Calculated properties

## tetragonal ZrSrO₂Te [P4mm, tetragonal]
GGA-PBEsol results
frequency of the lowest Γ-point optical mode (negative values denote imaginary frequencies): 89.55 cm⁻¹
average high-frequency dielectric constant: 6.151
κL,c(300 K): 4.261 W/mK
n_avg (long-wavelength limit, mean over directions): 2.480